Simulation summary

r2SCAN gives orthorhombic CeNp3O8 (Cmmm, no. 65) a Nv at room temperature of 2e+20 cm^-3, an energy separation to the next valence band of the same spin of 0.02 eV and an absolute energy difference between the majority- and minority-spin VBMs of 2.11 eV.